1. amorphous mixed oxide of indium, gallium and zinc in the atomic proportions 2:1:3, Ga atom (bonded to 4 O; 3.34 Å from the defect) at an O vacancy holding one H (charge -1; as H on metal; the missing O was bonded to 1 In and 3 Zn; nearest metals In at 1.6 Å, Zn at 2.0 Å, Zn at 2.0 Å, Zn at 2.2 Å and Zn at 3.1 Å): HSE06 on r2SCAN geometries (remark: such values missed their lab check; a learned potential made the glass; it may ionize in a larger cell; metals trap two of the electrons, and in HSE06 such forms are almost never as stable as charge +1) ⁷¹Ga quadrupole coupling C_Q (eQV_zz/h) 12.4 MHz
2. reactant complex of the gas-phase protolysis Pt(CH3)2(cod) + CH3CH2OH → Pt(CH3CH2O)(CH3)(cod) + CH4, singlet; cod: 1,5-cyclooctadiene: ωB97X-D3(BJ) S<sub>rel</sub> (298 K, 1 bar, separated reactants as zero) -154.1 J/(mol K), Hirshfeld partial charge summed over the first reactant's atoms 0.05 e